Computed values

Formula & Symmetry & System & Functional & Remark & Result \\
\hline
Sn2CuPd (11-20) surface & P-3m1 & 6.1 Å film & r²SCAN+SOC & - & electronic density of states near the Fermi level (within about 0.2 eV) 0.395 states/eV per atom \\
delta-Ni2Al3 & P-3m1 & Li_{Al} center (6-fold site), 1 in 18 & DFT-HSE06 & - & substitutional energy 1.67 eV \\
ScFe4P2 & P42/mnm & Pt substituting for Fe, 1 in 16 & DFT-r2SCAN & - & electronic density of states near the Fermi level (within about 0.4 eV) 0.542 states/eV per atom; spin polarisation in the vicinity of the Fermi level -33.47 %; total spin moment ms of the cell 37.48 μB; largest local magnetic moment (spin contribution) 2.753 μB \\
InAl3As3Sb & Pm & neutral In vacancy, 32-atom cell & DFT-r2SCAN & - & computed largest energy gap near the Fermi level 0.970 eV; computed energy gap between occupied and unoccupied states 0.000 eV \\
IrFeTa6 & Pm-3 & - & BEEF-vdW & - & electronic density of states near the Fermi level (within about 0.4 eV) 0.653 states/eV per atom \\
AlInCd3O6 & R3m & V_{Cd}^0 center (site 1 of 3), 33-atom cell, from the pure elements & DFT-HSE06 & doubtful: it includes the strain energy of another functional's geometry & energy of formation 5.89 eV \\
tetragonal perovskite HfSrO3 & - & Sb_{Hf} center, 1 in 6 & DFT-r2SCAN & doubtful: the moment doesn't fit the electron count, so bands are partly filled on this k-mesh & total spin moment ms of the cell 0.750 μB; largest local magnetic moment (spin contribution) 0.170 μB \\
Ga4IrFeY2 & Amm2 & Ir_{Y}^0 center (next to 2 Fe, 10 Ga, 3 Ir and 2 Y), 32-atom cell & PBEsol+DMFT & not the ground state & maximum dynamically screened moment of a d shell in the paramagnetic state 1.727 μB; largest instantaneous d-electron local moment 2.269 μB \\
hcp Fe & P63/mmc & Zr substituting for Fe, 1 in 36 & DFT-r2SCAN & doubtful: it includes the strain energy of another functional's geometry & substitutional energy -5.06 eV \\
NiTaSi & R-3m & - & DFT (LDA) & - & electronic density of states near the Fermi level (within about 0.2 eV) 0.560 states/eV per atom \\
SnCoRuMn & F-43m & - & DFT-PBEsol & - & E_form -0.04 eV/atom \\
Pt2Fe (10-10) surface & P-62m & 19.1 Å film & DFT-r2SCAN & - & vacuum work function 5.04 eV \\
Ta2Si & Pnma & (100) surface, 10.1 Å film & HSE12s & - & vacuum work function 3.72 eV \\
NbAlC2 (10-10) surface & R-3m & 9.0 Å film & mBEEF & - & electronic density of states near the Fermi level (within about 0.2 eV) 0.307 states/eV per atom \\
GaBa & I4/mmm & - & TPSS & doubtful: the cells may differ in a second way, such as a distortion that only some of them made, so their differences needn't come from the stated change & electronic density of states near the Fermi level (within about 0.4 eV) 0.732 states/eV per atom \\
NbTa2Cr3C6 & P3m1 & Si_{C} center (site 5 of 6), 1 in 24 & DFT-PBEsol & - & a-axis length 3.093 Å; unit-cell parameter c 14.27 Å; ⟨dNN⟩ (dopant site, 6-fold coordination) 2.152 Å; per-atom volume change ΔV/V0 1.463 % \\